Ni3AgIn2 in P-6m2 by PBEsol => near-Fermi-level density of states (DOS, window half-width ≈ 0.4 eV) 0.741 states/eV per atom
Hf<sub>2</sub>FeCu in P4/mmm, (110) slab, 6.6 Å film by PBEsol => largest atomic spin magnetic moment 0.000 Bohr magnetons
FeIr3 in P4/mmm by HSE06 => near-Fermi-level density of states (DOS, window half-width ≈ 0.4 eV) 0.712 states/eV per atom, largest atomic spin magnetic moment 3.643 Bohr magnetons
Sr<sub>3</sub>Al<sub>2</sub>O<sub>6</sub> in I4/mmm, (101) slab, 7.4 Å film by r2SCAN+D4 => E<sub>vac</sub> − E<sub>VBM</sub> 4.75 eV
InAl<sub>5</sub>P<sub>4</sub>Sb<sub>2</sub> in P3m1, substitutional Te on the Sb site (next to 1 Al and 3 In), 1 in 6 by MS-B86bl => near-Fermi-level density of states (DOS, window half-width ≈ 0.4 eV) 0.171 states/eV per atom
SrPb<sub>2</sub>Te<sub>2</sub>Se in C2/m by PBEsol => formation enthalpy -0.88 eV atom⁻¹
Ca<sub>2</sub>ScAg<sub>3</sub> in P4/mmm by HSE06 => K<sub>0</sub> 46 GPa
WAl<sub>5</sub> in P6<sub>3</sub>22, substitutional Sb on the W site, 1 in 8 by r²SCAN => unit-cell parameter a 4.896 angstrom, cell length c 8.946 angstrom, doped-site bond distance d<sub>avg</sub>, averaged over the 12 nearest neighbours 2.916 angstrom, relative variation of the volume per atom 2.435 %
InSe<sub>3</sub> in P1, 2D slab, 1 layer by r2SCAN+D3(BJ)-ATM (remark: doubtful) => E<sub>vac</sub> − E<sub>VBM</sub> 5.29 eV
CsRbAg<sub>2</sub>HfSe<sub>4</sub> in P2, neutral vacancy on the Hf sublattice, 36-atom cell by TM => calculated largest energy gap near the Fermi level 1.500 eV, calculated E<sub>LUMO</sub> − E<sub>HOMO</sub> 0.085 eV
Ag<sub>2</sub>HgGeSSe<sub>3</sub> in Cm, (010) slab, 4.1 Å film by MS-B86bl => calculated VBM–CBM gap 2.08 eV
SrTaIr<sub>2</sub>Al in I-4m2 by LDA => near-Fermi-level density of states (DOS, window half-width ≈ 0.4 eV) 0.747 states/eV per atom
ZrTiPd in P4/nmm, substitutional Hf on the Zr site, 1 in 8 by PBEsol => substitution energy E<sub>sub</sub> -0.07 eV
Ag<sub>3</sub>Zn<sub>3</sub>Ga<sub>2</sub> in C2/m, (010) slab, 5.1 Å film by LDA => calculated VBM–CBM gap 0.00 eV
Na<sub>3</sub>CrH<sub>6</sub> in R-3, substitutional Mn on the Cr site, 1 in 7 by optPBE-vdW => total magnetic moment per cell 20 Bohr magnetons, largest atomic spin magnetic moment 2.835 Bohr magnetons
Y<sub>5</sub>Ir<sub>4</sub>Ni in P4/mmm, (110) slab, 7.1 Å film by r²SCAN => mean nearest-neighbour (NN) spacing 2.865 angstrom, extent of the slab's atomic coordinates along the surface normal 4.982 angstrom, minimum distance between any two atoms 2.740 angstrom
Li<sub>4</sub>CuNBr<sub>2</sub> in Immm, substitutional S on the Br site, 1 in 10 by PBEsol => substitution energy E<sub>sub</sub> 0.48 eV
BiRhBr6 in C2, sheet, 2 layers by HSE06+D3 => energy of cleavage 0.14 J/m²
ordered W<sub>0.25</sub>Mo<sub>0.75</sub>Ru in P-6m2, (11-20) slab, 6.9 Å film by vdW-DF3-opt1 (remark: doubtful) => near-Fermi-level density of states (DOS, window half-width ≈ 0.2 eV) 1.176 states/eV per atom
Pd<sub>2</sub>Te<sub>2</sub>SeS in P2<sub>1</sub> by PBEsol => near-Fermi-level density of states (DOS, window half-width ≈ 0.4 eV) 0.433 states/eV per atom
Ca<sub>4</sub>Mg in P-42<sub>1</sub>c, (110) slab, 9.9 Å film by vdW-DF2 => work function φ 2.93 eV
TiV<sub>2</sub>Mn in Immm, neutral vanadium-on-Mn antisite, 36-atom cell, from the pure elements by r²SCAN => ΔE<sub>f</sub> 0.65 eV
Y3CuSiS7 in P63, As substituting for S (site 2 of 3), 1 in 14 by LDA (remark: doubtful) => total magnetic moment per cell 0.000 Bohr magnetons, largest atomic spin magnetic moment 0.000 Bohr magnetons
Sc<sub>2</sub>SiSe in R-3m, (11-20) slab, 11.3 Å film by HSE06 => near-Fermi-level density of states (DOS, window half-width ≈ 0.2 eV) 0.181 states/eV per atom
La<sub>2</sub>Zn<sub>4</sub>InGa<sub>3</sub> in P-4m2, neutral vacancy on the Zn sublattice (site 1 of 3), 30-atom cell by HSE06 => near-Fermi-level density of states (DOS, window half-width ≈ 0.4 eV) 0.283 states/eV per atom
MgScHf in P4/nmm, (100) slab, 9.5 Å film by HSE06 => near-Fermi-level density of states (DOS, window half-width ≈ 0.2 eV) 0.763 states/eV per atom
Rh2InP in Pmmn, (100) surface, 7.1 Å film by r²SCAN => surface formation energy 1.39 J/m²
Ti4AgCu3Al4 in Amm2, neutral Al-on-Ti antisite (next to 1 Ag, 5 Al, 6 Cu and 4 Ti), 36-atom cell by PBEsol => near-Fermi-level density of states (DOS, window half-width ≈ 0.4 eV) 0.824 states/eV per atom, DOS spin polarization near E<sub>F</sub> -3.56 %, largest atomic spin magnetic moment 0.839 Bohr magnetons
Mg<sub>2</sub>HgZn<sub>5</sub>S<sub>8</sub> in P3m1, neutral vacancy on the S sublattice (site 2 of 8), 64-atom cell, from the pure elements by PBEsol => ΔE<sub>f</sub> 2.28 eV
Pt<sub>3</sub>ZnPb<sub>2</sub> in Cmcm by r²SCAN => crystal density 14.66 g/cc, mean nearest-neighbour (NN) spacing 2.664 angstrom, unit-cell parameter a 11.83 angstrom, lattice parameter b 7.337 angstrom, cell length c 5.559 angstrom, average bond length from Pb to its 6 closest atoms 2.833 angstrom
Ti<sub>5</sub>In in Cmmm, (010) slab, 12.5 Å film by PBEsol => surface formation energy 2.23 J/m²
Zr<sub>2</sub>PtGe in P2<sub>1</sub>/m, (010) slab, 5.9 Å film by HSE06 => near-Fermi-level density of states (DOS, window half-width ≈ 0.2 eV) 0.597 states/eV per atom